Calculated properties

zinc-blende HgSe (F-43m, #216), (110) face, 13.0 Å film by HSE06 => electron affinity 4.8 eV